Simulation summary

diamond-cubic germanium, substitutional Au, at the measured lattice, charge 0, spin 1/2, about Cs symmetry, nucleus: Au with 4 Ge at 2.42 to 2.48 Å, part of the defect, 2.48 Å from the atom with the most spin by DFT-HSE06 (remark: transition-metal guests' couplings missed their lab check; sensitive to the k-mesh; rough, as it's sensitive to the k-mesh; the orbital term is left out, and may be large) → A(¹⁹⁷Au) principal value (smallest in magnitude) -3.52 MHz, A(¹⁹⁷Au) principal value (second largest in magnitude) -35.8 MHz, ¹⁹⁷Au principal hyperfine coupling constant of largest magnitude -52.6 MHz, core-polarization term of ¹⁹⁷Au A_iso -5.55 MHz